First-principles data

At the PBEsol+D3(BJ) level, the strontium antimonide Sr$_4$Sb$_3$ [I$\bar{4}$3d] shows a density of states within about 0.4 eV of the Fermi level of 0.773 states/eV per atom.

At the r²SCAN level, a Na atom occupying a Rh lattice site in intermetallic Ti$_2$Rh [I4/mmm] (site fraction 1/9) shows a density of states within about 0.4 eV of the Fermi level of 0.626 states/eV per atom.

According to LDA, a neutral N-site vacancy in dimolybdenum nitride [Pmmn] (supercell size: 24 atoms) has a density of states within about 0.4 eV of the Fermi level of 0.545 states/eV per atom.

At the r²SCAN level, Ti substituting for Sc in Ba3Sc2ZrO9 [P-3m1] (1 in 4) shows a density of states within about 0.4 eV of the Fermi level of 0.530 states/eV per atom, a spin polarisation near the Fermi level of -54.26 %, a net spin moment of the cell of 2.992 μB and a largest spin moment on one atom of 0.355 μB.

According to HISS, a Hg atom occupying a Ga lattice site (12-fold site) in yttrium gallium nitride Y$_7$Ga$_3$N$_2$ [P2/m] (site fraction 1/6) has a density of states within about 0.4 eV of the Fermi level of 0.267 states/eV per atom.

At the vdW-DF2 level, a S atom occupying an O lattice site in scandium gallium oxide Sc$_3$GaO [Pm$\bar{3}$m] (site fraction 1/7) shows a density of states within about 0.4 eV of the Fermi level of 0.689 states/eV per atom.

At the HSE03 level, a Ca atom occupying a Sr lattice site (site 1 of 2) in Sr$_8$AsP$_5$ [I$\bar{4}$] (Ca doping level: 6.25%) shows a density of states within about 0.4 eV of the Fermi level of 0.773 states/eV per atom.

At the r²SCAN level, a Cd atom occupying a Mg lattice site in intermetallic MgYZn [P31m] (site fraction 1/9) shows a density of states within about 0.4 eV of the Fermi level of 0.634 states/eV per atom.

At the r²SCAN level, Ti5TaN6 [C2/m] shows a density of states within about 0.4 eV of the Fermi level of 0.435 states/eV per atom.

At the r²SCAN level, a neutral U-site vacancy in uranium tungsten boride UWB$_4$ [Cmmm] (supercell size: 24 atoms) shows a density of states within about 0.4 eV of the Fermi level of 0.415 states/eV per atom, a spin polarisation near the Fermi level of 36.69 % and a largest spin moment on one atom of 1.599 μB.

At the WC level, intermetallic Mg$_5$AgZn$_2$ [I4/mcm] shows a density of states within about 0.4 eV of the Fermi level of 0.299 states/eV per atom.

According to optB88-vdW, a Ga atom occupying a Sn lattice site in TaSnS$_3$Se [P3m1] (site fraction 1/4) has a density of states within about 0.4 eV of the Fermi level of 0.404 states/eV per atom.

At the r²SCAN level, Sc3Ru2Cu [P4/mmm] shows a density of states within about 0.4 eV of the Fermi level of 0.509 states/eV per atom.

According to HSE06, intermetallic AuCuSn$_2$ [R$\bar{3}$] has a density of states within about 0.4 eV of the Fermi level of 0.295 states/eV per atom.

According to HSE12, Rh substituting for Ru in WMoRu3Co3 [P-6m2] (1 in 9) has a density of states within about 0.4 eV of the Fermi level of 0.304 states/eV per atom.

At the HISS level, intermetallic Au$_6$AgSn [P$\bar{6}$m2] shows a density of states within about 0.4 eV of the Fermi level of 0.216 states/eV per atom.

According to GGA-PBEsol, neutral Nb on the Ge site in ZrNbCGe [P$\bar{3}$m1] (supercell size: 32 atoms) has a density of states within about 0.4 eV of the Fermi level of 0.437 states/eV per atom.

At the SCAN+rVV10 level, a freestanding sheet of PtPdTe$_3$S shows a density of states within about 0.4 eV of the Fermi level of 0.448 states/eV per atom.

At the r²SCAN level, a Ca atom occupying a La lattice site in lanthanum copper oxide La$_2$Cu$_2$O$_5$ [Pbam] (site fraction 1/8) shows a density of states within about 0.4 eV of the Fermi level of 0.228 states/eV per atom.

According to mBEEF, neutral Nb on the Zr site (site 1 of 3) in zirconium niobium aluminum carbide Zr$_3$NbAl$_2$C$_2$ [P3m1] (supercell size: 32 atoms) has a density of states within about 0.4 eV of the Fermi level of 0.361 states/eV per atom.

According to LDA, a neutral S-site vacancy (site 3 of 4) in vanadium molybdenum tantalum sulfide VMo$_2$TaS$_8$ [Imm2] (supercell size: 24 atoms) has a density of states within about 0.4 eV of the Fermi level of 0.478 states/eV per atom, a spin polarisation near the Fermi level of -2.20 %, a net spin moment of the cell of 1.332 μB and a largest spin moment on one atom of 0.491 μB.

At the r²SCAN+SOC level, MgAu14Al [P4/mmm] shows a density of states within about 0.4 eV of the Fermi level of 0.314 states/eV per atom.

According to GGA-PBEsol, a vanadium atom occupying a Ti lattice site (site 1 of 3) in intermetallic Ti$_5$Sn$_2$ [C2/m] (site fraction 1/20) has a density of states within about 0.4 eV of the Fermi level of 1.157 states/eV per atom, a spin polarisation near the Fermi level of -1.30 %, a net spin moment of the cell of 1.818 μB and a largest spin moment on one atom of 0.730 μB.

At the r²SCAN level, a Pb atom occupying a Mo lattice site in B2 MoW (Pb doping level: 12.5%) shows a density of states within about 0.4 eV of the Fermi level of 0.510 states/eV per atom.

According to HSEsol, a neutral Sn-site vacancy in intermetallic Au$_3$In$_4$Sn$_2$ [P$\bar{3}$m1] (supercell size: 36 atoms) has a density of states within about 0.4 eV of the Fermi level of 0.334 states/eV per atom.

At the HSE06 level, Li substituting for Zn in CaZnSi [P63/mmc] (1 in 8) shows a density of states within about 0.4 eV of the Fermi level of 0.178 states/eV per atom.

According to vdW-DF3-opt1, an Au atom occupying a Pd lattice site in intermetallic TiPdNi$_4$ [F$\bar{4}$3m] (site fraction 1/4) has a density of states within about 0.4 eV of the Fermi level of 1.008 states/eV per atom.

According to HSE06, neutral Cu on the Ag site in intermetallic Ag$_2$CuAl$_9$ [P$\bar{3}$] (supercell size: 36 atoms) has a density of states within about 0.4 eV of the Fermi level of 0.303 states/eV per atom.

According to rev-vdW-DF2, a neutral N-site vacancy in TaMo$_2$CN$_2$ [P$\bar{6}$m2] (supercell size: 24 atoms) has a density of states within about 0.4 eV of the Fermi level of 0.361 states/eV per atom.

At the GGA-PBEsol level, a Ba atom occupying a Sr lattice site in strontium iridium gold carbide Sr$_2$IrAuC [P4/mmm] (site fraction 1/12) shows a density of states within about 0.4 eV of the Fermi level of 0.360 states/eV per atom.

At the GGA-PBEsol level, intermetallic TaNb$_2$Mo$_4$W$_4$ [C2/m] shows a density of states within about 0.4 eV of the Fermi level of 0.462 states/eV per atom and an energy of mixing from TaNb2W8 and TaNb2Mo8 in the C2/m structure of -11.19 meV/atom.

According to r²SCAN, a Zr atom occupying an In lattice site in Ni3Sn-type Ti$_3$In (Zr doping level: 16.7%) has a density of states within about 0.4 eV of the Fermi level of 1.109 states/eV per atom.